First-principles data

| Crystal | System | Theory | Remark | Distance from the La atom to its nearest neighbour, P (charge 0) [Å] | Displacement of the La atom from the lattice site (charge 0) [Å] |
|---|---|---|---|---|---|
| InP | In-site La | HSE | this charge state isn't settled | 2.75 | 0.33 |